- clean Si(001)-(2×1) surface with rebonded SB step edges, reaction NH3(g) → NH2* + H* (dissociative adsorption) at two neighbouring rebonded atoms at a step's foot (bare Si and bare Si), surface supercell of 4.73 nm²: transition-state theory on r²SCAN+rVV10 (remark: this method missed its lab check on barriers; its electronic state is in doubt; other bonds change too; the steps were kept buckled, though a level form with spins is lower in some methods) log10 of the rate constant in s⁻¹ from the adsorbed state at 400 °C 8.9, log10 of the rate constant in s⁻¹ from the adsorbed state at 600 °C 9.7, log10 of the rate constant in s⁻¹ from the adsorbed state at 800 °C 10.2, log10 of the rate constant in s⁻¹ from the adsorbed state at 1000 °C 10.5